* NaNbO2F2(100) surface (space group P2_1): r2SCAN (remark: may be polar) surface formation energy 2.1 J/m2
* AlV3O9 (space group C2/c): r2SCAN+U calculated minimum direct band gap 2.81 eV
* CuMo2O7 (space group C2): r2SCAN, with HSE06's ε∞ low-frequency dielectric constant 28
* CuTa4Se8 (space group F-43m): r2SCAN+rVV10 V/N 21 Å3/atom
* CTe2 (carbon ditelluride) (space group Cmce): r2SCAN+rVV10, harmonic (remark: relaxed again to a volume 10% larger than its try's) softest optical mode frequency at the Γ point (r2SCAN, negative for an unstable mode) 30 cm⁻¹, r2SCAN maximum zone-center phonon frequency without the nonanalytic correction 1095 cm⁻¹, min. cell-doubling phonon freq. (r2SCAN, imaginary as negative) -7 cm⁻¹, maximum phonon energy ħω_max (r²SCAN) 1128 cm⁻¹
* InAlO3 (space group R3c), carriers: electrons: PBEsol, with HSE06's band energies electron mobility along the highest-mobility axis (full matrix elements) 240 cm2/V·s, basal-plane electron mobility (tetragonal, trigonal or hexagonal crystal) 240 cm2/V·s, μ_e along c 170 cm2/V·s, n-type weighted mobility μ_n(m_d*/m_0)^(3/2) 39 cm2/V·s, electron momentum relaxation time 41 fs, magnitude of the Seebeck coefficient at an electron concentration of 10¹⁸ cm⁻³ in that model 300 uV/K
* PbSe2 (lead diselenide) (space group Pa-3): r2SCAN+rVV10 V/N 31 Å3/atom
* HfTi5N4 (space group C2/m): r2SCAN, from the optical spectrum plasma frequency of the conduction electrons 3.24 eV
* Zn8Bi3Sb13 (space group P1), temperature: 600, bands: hse06, carriers: electrons, doping: 19: AMSET without the carriers' screening of phonons (r2SCAN's bands fitted to HSE06's, with spin-orbit coupling) polar optical phonon scattering rate of electrons in the pure crystal at 600 K 16.0 per ps, AMSET thermopower at n = 10¹⁹ cm⁻³ and T = 600 K -433 uV/K
* LaPt2B (space group P6_222): r2SCAN mass density 12.59 g cm⁻³, energy relative to competing phases -17 meV atom⁻¹, density of states at the Fermi level 0.26 per eV per atom
* OF (oxygen monofluoride) (space group C2): HSE06 calculated energy gap 4.5 eV
* PaTcGe (space group Pnma): PBEsol logarithmically averaged phonon energy ħω_log 11.2 meV, clean-limit London penetration depth 124 nm, coherence length ξ of the defect-free superconductor 743 nm, λ_ep⟨(ħω)²⟩ 86 meV²
* TaNbNi6 (space group Pmm2): r2SCAN V/N 12 Å3/atom
* Hg11ZnS12 (space group P1): r2SCAN bulk modulus 19 GPa
* layered lithium chromium oxide (space group R-3m): r2SCAN+U ΔH_f -2.4 eV atom⁻¹
* LiScAl2(311) surface (space group Fm-3m): r2SCAN+rVV10 surface formation energy 1.4 J/m2
* BaSiC(301) surface (space group P2): r2SCAN surface formation energy 0.6 J/m2
* Ti3Ru2OsP3 (space group Cm): r2SCAN+rVV10 (remark: the magnetic order is undecided) maximum local moment m_max 0.21 μB, spontaneous magnetization 0.00 T, magnitude of the spin polarization at the Fermi level 0.00 %, energy of the lowest non-ferromagnetic order relative to the ferromagnetic state -2 meV per magnetic atom
* RbPaO3 (space group Pm-3m), temperature: 300, mass of: Rb, mass: 23.0: Boltzmann equation in r2SCAN, with Rb's mass set to 23 off-diagonal share of the phonon thermal conductivity at 300 K from r2SCAN Boltzmann transport with one atomic species assigned a different mass 3.14 %, four-phonon contribution to the total scattering rate of heat-carrying phonons at 300 K with one element's mass modified (BTE, r2SCAN) 13.0 %, phonon mean free path at 50% cumulative lattice thermal conductivity at 300 K (BTE, r2SCAN, one element's mass changed) 26.3 nm, r2SCAN phonon thermal conductivity in the a direction at 300 K from Boltzmann transport theory with one element's mass artificially altered 9.79 W/(m·K), κ_l,b (300 K, BTE, r2SCAN, mass substitution on one element) 9.79 W/(m·K), phonon thermal conductivity in the c direction at 300 K from the BTE with r2SCAN force constants and one element assigned a different mass 9.79 W/(m·K)
* Cs2PbSi (space group I4_1/a): DD-r2SCANH with spin-orbit coupling excess of the smallest direct bandgap over the fundamental bandgap at the DD-r2SCANH level 0.04 eV
* TiCl2 (titanium dichloride) (space group P6_3/mmc): HSE06+D3 V/N 20 Å3/atom
* BeB2O4 (space group R-3): r2SCAN ΔH_f -2.7 eV atom⁻¹
* HfW2O8 (space group C2/m), wavelength: 193, thickness: 1200, diameter: 40, bias: 3, gap: HSE06, bands: semilocal: HSE06, with r2SCAN's spin-orbit correction (remark: relaxed again to a c axis 8% shorter than its try's) calculated absorber energy bandgap (E_g) in the photodiode 4.68 eV
* NiGa2S4 (nickel gallium sulfide) (space group P-3m1): r2SCAN+rVV10 V/N 19 Å3/atom